Simulation summary

1. Ru$_{2}$NiCu [Cm, monoclinic]: PBEsol density of states within about 0.2 eV of the Fermi energy 1.120 states/eV per atom, avg. Fermi velocity v$_{F}$ 2.468 10⁵ m/s